Compound  System  Theory  r(Ni–O) of the scissile bond [angstrom]  Nickel-oxygen bond order from Mayer analysis for the bond that the reaction breaks  r(Al–C) of the scissile bond [angstrom]  Aluminum-carbon bond order from Mayer analysis for the bond that the reaction breaks  Nickel–carbon distance for the bond that the reaction forms [angstrom]  Mayer bond order (MBO) of the Ni–C bond created during the reaction
product complex of the gas-phase ligand exchange Ni(acac)2 + Al(CH3)3 → Ni(acac)(CH3) + Al(acac)(CH3)2  triplet; acac: acetylacetonate  ωB97X-D3(BJ)  2.05  0.56  3.78  0.03  1.99  0.91